{"formula": "monoclinic Y₆PS₅", "sg": "C2/m", "xc": "r²SCAN", "interband ε2 (0.5 eV)": 64, "interband ε2 (0.75 eV)": 12, "interband ε2 (1 eV)": 4.5, "interband ε2 (1.25 eV)": 2.4, "interband ε2 (1.5 eV)": 1.6, "interband ε2 (2 eV)": 1.1}